First-principles data

C3 N1 Sc8 (No. 166) by r²SCAN → E<sub>form</sub> -0.80 eV per atom